| crystal | symmetry | case | method | remark | substitutional energy [eV] |
|---|---|---|---|---|---|
| Li3OCl | Pm-3m | Se substituting for Cl, 1 in 8 | PBEsol | - | 2.84 |
| indium monophosphide | I-4m2 | Pb at the In position, -0.5% (001) epitaxial strain, dopant fraction 1/16 | PET-OMat-S (machine-learned potential) | - | 1.22 |
| monoclinic hafnium(IV) oxide | P21/c | Si at the Hf position, 1 of 8 replaced | SevenNet-0 (machine-learned potential) | - | 4.32 |
| HfNbC2 | R-3m | Ti substituting for Nb, 1 in 7 | PET-OMAD-S (machine-learned potential) | - | -0.48 |
| BiSb3Se3Te3 | Cm | As at the Se position (site 2 of 3), 1 of 9 replaced | PBEsol+D3 | doubtful: it includes the strain energy of another functional's geometry | 0.84 |
| HfTiS4 | Pc | P substituting for S (site 4 of 4), 1 in 16 | PBE | - | 1.83 |
| Mg2TiGeO6 | R3 | Ta substituting for Ti, 1 in 4 | revPBE | doubtful: it includes the strain energy of another functional's geometry | 1.55 |
| Ge6STe5 | P1 | Ga at the Ge position (site 4 of 6), 1 of 12 replaced | PBEsol | - | -0.15 |
| CaCuP | P63/mmc | Cd substituting for Cu, 1 in 8 | r²SCAN | - | 1.55 |
| C15 HfZn2 | - | In at the Zn position, 1 of 16 replaced | PBEsol | doubtful: it includes the strain energy of another functional's geometry | 0.54 |
| carborundum | P3m1 | Mo at the Si position (site 2 of 5), 1 of 20 replaced | LDA | doubtful: it includes the strain energy of another functional's geometry | 4.42 |
| La-Sn compound La3Sn4 | P21/m | Ga at the Sn position (next to 7 La and 2 Sn), 1 of 16 replaced | PBE | - | 0.48 |
| GaAlB4N6 | Cm | Zn at the Al position, 1 of 6 replaced | MACE-MPA-0 (machine-learned potential) | - | 2.61 |
| magnesium zinc oxide Mg2Zn5O7 | R3m | Al at the Zn position (site 5 of 5), 1 of 15 replaced | PBE | - | -2.69 |
| yttrium scandium indium nitride YScInN3 | P3m1 | Pb at the In position, 1 of 4 replaced | PBEsol | - | 2.32 |
| Pd-Cd compound PdCd3 | Pm-3m | Pt at the Pd position, 1 of 8 replaced | PBE | doubtful: it includes the strain energy of another functional's geometry | 0.16 |